Computed values

[rVV10+SOC] Sb3S4 (R-3m, no. 166): near-Fermi-level density of states (DOS, window half-width ≈ 0.2 eV) = 0.378 states/eV per atom
[LDA] Ti4ZrFe5 (P4/mmm): near-Fermi-level density of states (DOS, window half-width ≈ 0.2 eV) = 0.445 states/eV per atom